## Al2 Cu3 Ni3 (R3̄m, no. 166), on the lattice of Ni3Cu3Sn2
LDA results
electronic DOS in a window of about ±0.2 eV centered on the Fermi energy: 0.577 states/eV per atom

## N7 Sc4 Y3 (C2/m, no. 12), -3.6% biaxial strain in the (001) plane, other dimensions held
GGA-PBE results
computed energy band gap: 0.0 eV